Simulation summary

[r2SCAN meta-GGA] La-Y-Rh compound LaY5Rh6 (Immm): lightness (L*) = 71, CIE a* = 9, b* = 5, CIE 1976 a,b chroma = 10
[r2SCAN meta-GGA] VW2Ir3 (Pmmm): lightness (L*) = 81, CIE a* = -2, b* = -2, CIE 1976 a,b chroma = 3
[r2SCAN meta-GGA] Li-Sc-Sn compound Li5ScSn6 (P2/m): lightness (L*) = 86, CIE a* = 0.00, b* = 3, CIE 1976 a,b chroma = 3
[r2SCAN meta-GGA] silver antimonide Ag5Sb4 (I4/mmm): lightness (L*) = 83, CIE a* = 3, b* = 0.00, CIE 1976 a,b chroma = 3
[r2SCAN meta-GGA] La-Pd-Ag compound La8PdAg2 (C2/m): lightness (L*) = 85, CIE a* = -2, b* = 7, CIE 1976 a,b chroma = 7
[r2SCAN meta-GGA] Ir-Pt compound Ir2Pt (Immm): lightness (L*) = 89, CIE a* = 0.00, b* = 0.00, CIE 1976 a,b chroma = 0.00
[r2SCAN meta-GGA] yttrium cobalt antimonide YCo2Sb2 (I4/mmm): lightness (L*) = 73, CIE a* = -2, b* = 3, CIE 1976 a,b chroma = 3
[r2SCAN meta-GGA] Nb2AlC MAX phase (P63/mmc): lightness (L*) = 72, CIE a* = 6, b* = -2, CIE 1976 a,b chroma = 6
[r2SCAN meta-GGA] MgZrZn3 (Cmcm): lightness (L*) = 81, CIE a* = 0.00, b* = -1, CIE 1976 a,b chroma = 1
[r2SCAN meta-GGA] NpB6 (Pm-3m): lightness (L*) = 70, CIE a* = 2, b* = 14, CIE 1976 a,b chroma = 14
[r2SCAN meta-GGA] Ca-Ir-Zn-Sn compound Ca2Ir2Zn3Sn (Cm): lightness (L*) = 80, CIE a* = 0.00, b* = 6, CIE 1976 a,b chroma = 6
[r2SCAN meta-GGA] Mn2Ni9In (P4/mmm): lightness (L*) = 83, CIE a* = -1, b* = 3, CIE 1976 a,b chroma = 3
[r2SCAN meta-GGA] Li-Cu-Al compound LiCu6Al (P-6m2): lightness (L*) = 89, CIE a* = 1, b* = 9, CIE 1976 a,b chroma = 9
[r2SCAN meta-GGA] Y-Zr-Ru compound YZrRu2 (P4/mmm): lightness (L*) = 75, CIE a* = 3, b* = 4, CIE 1976 a,b chroma = 5
[r2SCAN meta-GGA] ScHf5Ir6 (Immm): lightness (L*) = 77, CIE a* = 2, b* = 6, CIE 1976 a,b chroma = 6
[r2SCAN meta-GGA] barium magnesium zinc germanide BaMgZn2Ge2 (P-3m1): lightness (L*) = 77, CIE a* = -1, b* = -2, CIE 1976 a,b chroma = 2